formula, system, functional, remark, result
HCHO on CO-precovered Ru(0001) (9.8 CO/nm²), supercell area of 1.02 nm², r2SCAN+rVV10//rev-vdW-DF2, the same calculation in rev-vdW-DF2 missed its lab check on clean surfaces, adsorption energy ΔE_ads (exothermic negative) -1.29 eV; change in adsorption energy relative to the clean surface (positive = weaker binding) 0.32 eV
"aqueous conversion of [Bi(C2H4NO2)2(H2O)3]⁺ (roughly pentagonal bipyramidal, singlet, ligand bound by 2 amine N and 2 carboxyl O) to [Bi(C2H4NO2)2(H2O)2]⁺ (octahedral, singlet, ligand bound by 2 amine N and 2 carboxyl O)", "balanced by liquid water; ligand, in any protonation state: glycinate", LC-ωPBE-D3(BJ)/SMD//B3LYP-D4 with no outer waters, not checked against measurements, standard free energy change ΔG° at 25 °C -7.6 kJ/mol